Simulation summary

hybrid DFT (HSE06) gives Au₂CuSiTe₄ (No. 82) an atomic volume of 28.2 Å³/atom. SOGGA11 predicts that IrNiCuAl (F-43m) has an atomic volume of 13.1 Å³/atom.